Calculated properties

A calcium substitutional on aluminum next to a lithium substitutional on aluminum in 2H-AlN (charge 0, spin 1/2, about C1 symmetry, nucleus: N with 1 N at 1.39 Å, 2 Al at 1.95 to 1.96 Å and 1 Li at 1.96 Å, 1.39 Å from the atom with the most spin) was studied in hybrid DFT (HSE06), where its isotropic ¹⁴N hyperfine coupling a equals 15.3 MHz, its axial ¹⁴N hyperfine coupling b (A∥ = a + 2b) equals 21.2 MHz, its quadrupole coupling eQVzz/h of ¹⁴N equals -4.30 MHz, its field-gradient asymmetry η equals 0.83, its net spin on the atom (in its Voronoi cell) equals 0.401 electrons and its net s spin on the atom (in its PAW sphere) equals 0.010 electrons.
An iron substitutional on gallium next to a scandium substitutional on gallium in hexagonal GaN (charge +1, spin 2, about C1 symmetry, nucleus: N with 1 Fe at 1.94 Å and 3 Ga at 1.96 to 1.97 Å, 1.94 Å from the atom with the most spin, mean of 2 alike) was studied in PBEsol on HSE06 geometries, where its isotropic ¹⁴N hyperfine coupling a equals 6.31 MHz, its axial ¹⁴N hyperfine coupling b (A∥ = a + 2b) equals 1.46 MHz, its quadrupole coupling eQVzz/h of ¹⁴N equals -0.80 MHz and its net spin on the atom (in its Voronoi cell) equals 0.198 electrons.